First-principles data

| crystal | system | theory | result |
|---|---|---|---|
| reaction Ni(tmeda)Cl₂* + AlCl₂* → Ni(tmeda)Cl* + AlCl₃* on Al-terminated Ni₂Al₃(10-11) | tmeda: tetramethylethylenediamine | rev-vdW-DF2 | Ni–Cl distance in the transition state, breaking bond 3.29 Å; Cl–Al distance in the transition state, forming bond 3.35 Å; abs(ν_imag) at the TS, rigid slab 19 cm^-1; transition-state net Bader charge of the adsorbate -3.70 e; zero-point energy contribution to the forward activation barrier -0.01 eV |
| Al(C₂H₅)₂* + NiCl₂* -> Al(C₂H₅)₂Cl* + NiCl* on Al-terminated NiAl (100) | - | rev-vdW-DF2 | Ni–Cl distance in the transition state, breaking bond 3.85 Å; Al–Cl distance in the transition state, forming bond 3.50 Å; abs(ν_imag) at the TS, rigid slab 41 cm^-1; zero-point energy contribution to the forward activation barrier 0.00 eV |